DFT results

## TaAu5 [C2/m]
DFT-r2SCAN results
formation energy per atom: 0.02 eV/atom

## (0 0 1)-oriented monoclinic Nd₂AlGe₂As₄ surface [C2/m]
DFT-r2SCAN results
remark: on (001), nearest to As
energy barrier for dissociating gaseous H₂ on the surface (r²SCAN): 1.281 eV
r2SCAN saddle-point energy for H₂ dissociation: 1.28 eV

## tetragonal Rb₂US₄ [I4/mmm], interstitial N atom (Nᵢ)
the study of a defect (r2SCAN+rVV10, against HSE06's band edges) results
defect formation energy at mid-gap under the most favorable growth conditions: 2.80 eV
interstitial E_f at EF = Eg/2 (elemental chemical potential): 1.77 eV

## orthorhombic InNb₂S₄ [Imm2]
r2SCAN+rVV10 results
elongation of the Wulff polyhedron: 1.09
flatness of the Wulff polyhedron: 4.136
area fraction of the dominant facet family in the Wulff shape: 59 %
surface energy weighted by Wulff facet area fractions: 0.44 J/m2
formation energy of a 5-nanometer particle: -1.042 eV/atom
equilibrium morphology sphericity: 0.67

## Pd13B2 [P-1]
DFT-r2SCAN results
formation energy per atom: -0.19 eV/atom

## (1 1 0)-oriented orthorhombic La₄PtO₈ surface [Cmmm]
r2SCAN+U+rVV10 results
remark: perhaps lowered by a distortion
specific surface energy: 0.94 J/m2

## (1 0 1)-oriented orthorhombic TiCoSi surface [Pnma]
RPBE results
energy of nitrogen adsorption with the revised Perdew–Burke–Ernzerhof (RPBE) functional: -1.38 eV

## BaCo2V2O8 [I41/acd]
r2SCAN+U results
density: 4.93 g cm⁻³
formation energy with respect to competing phases: -23 meV atom⁻¹

## orthorhombic Na₂PdS₂ [Cmc2₁]
optB86b-vdW results
formation energy per atom: -0.90 eV/atom

## trigonal BaMg₂P₂ [P3̄m1]
DFT-HSE06 results
calculated energy gap: 1.79 eV

## (1 3 1)-oriented monoclinic Zr₆CN₂ surface [C2/m]
DFT-r2SCAN results
electron work function: 3.21 eV

## orthorhombic CrAl₆ [Cmcm]
DFT-r2SCAN results
magnetic moment per atom: 0.00 μ_B/atom

## Ca8BiIn15O32 [R-3m]
r2SCANh results
calculated Eg (with SOC): 2.46 eV
density: 5.72 g cm⁻³
formation energy with respect to competing phases: 30 meV atom⁻¹

## tetragonal Ni₉Pt₂Sb [P4/mmm], neutral Pt vacancy (V_Pt)
DFT-r2SCAN results
change in net magnetic moment per vacancy: -0.66 μB

## orthorhombic Cu₃Se₂S [Cmcm], neutral Cu vacancy (V_Cu)
DFT-r2SCAN results
change in net magnetic moment per vacancy: 0.00 μB

## monoclinic Cs₄Fe₂O₅ [C2/c]
DFT-HSE06 results
largest site-resolved magnetic moment: 3.65 μB
magnetisation μ0M: 0.00 T
ferromagnetic stabilization energy relative to the lowest competing magnetic order: -128 meV per magnetic atom